First-principles data

[r²SCAN+D4] triclinic Hg₂TaOF₅ (space group P1, no. 1): volume = 17.0 Å³ per atom
[r²SCAN+rVV10] KGeBr3 (space group R3c): mean energy of the longitudinal polar phonons = 21 meV, static permittivity behind the polarons = 11.3
[r²SCAN] α-NaVO3 (space group C2/c): electronic permittivity = 3.17, lowest optical vibration = 61 cm⁻¹, highest vibration at Γ, with the longitudinal shift = 1027 cm⁻¹, polar coupling factor 1/ε∞ − 1/ε0 = 0.165
[r²SCAN] tetragonal beryllium imide (BeNH) (space group P4/nmm, no. 129), temperature: 300, carriers: electrons, doping: 19: rate at which polar phonons scatter electrons in the pure crystal at 300 K = 2.6 per ps, electronic permittivity, as AMSET was given it = 3.2
[a calculation of effective masses (r²SCAN on HSE06+D3's structure, without spin-orbit coupling)] orthorhombic In₃AsSe₂S (space group Pmn2₁, no. 31): mean hole mass = 0.66 mₑ, density-of-states mass of the electrons = 0.16 mₑ, electron mass in the lightest direction = 0.12 mₑ, electron mass in the heaviest direction = 0.22 mₑ, electrons' distance to the next band at their edge = 0.69 eV, density-of-states mass of the holes = 1.37 mₑ
[r²SCAN+rVV10] La2ON (space group P4/mmm): magnetic moment = 0.00 μB per atom
[r²SCAN+rVV10] tetragonal Ca₂InS₃ (space group I4/mmm, no. 139): ratio of the second-greatest to the greatest of the three principal plasma energies = 1
[a calculation of effective masses (r²SCAN on HSE06's structure, without spin-orbit coupling)] orthorhombic ordered Ag₂Se₀.₅S₀.₅ (space group Amm2, no. 38): hole mass in the lightest direction = 0.25 mₑ, hole mass in the heaviest direction = 1.86 mₑ, holes' distance to the next band at their edge = 0.41 eV, electrons' least distance to the next band, among the states near their edge = 0.22 eV, holes' least distance to the next band, among the states near their edge = 0.16 eV, mean mass of the heavier carrier in r2SCAN = 0.55 mₑ
[a learned potential, harmonic, on a structure that the potential relaxed and DFT didn't] tetragonal NaSrNbO₄ (space group P4/nmm, no. 129): lowest optical phonon at Γ (negative if imaginary) by a learned potential = -70 cm⁻¹, highest phonon at Γ without the LO shift by a learned potential = 858 cm⁻¹, lowest phonon among the waves that double the cell (negative if imaginary) by a learned potential = -87 cm⁻¹, most imaginary phonon (negative, or 0 if there is none) by a learned potential = -87 cm⁻¹, top of the phonon spectrum by a learned potential = 928 cm⁻¹
[GGA-PBE] orthorhombic LaMg₃NiIn (space group Cmcm, no. 63): density = 4.63 g/cm³, energy above competing phases = 72 meV/atom, cohesive energy = 2.87 eV/atom, states at Fermi level = 0.80 per eV per atom
[r²SCAN] tetragonal ordered KMnAs₀.₅P₀.₅ (space group P4mm, no. 99): density = 3.42 g/cm³, energy above competing phases = 3 meV/atom, cohesive energy = 3.09 eV/atom
[r²SCAN] orthorhombic RhAsS (space group Pmn2₁, no. 31): density = 6.91 g/cm³, energy above competing phases = 30 meV/atom; vs experimental value: RhAsS (pyrite-type derivative): density 7.22 g/cm³ (298 K, X-ray density)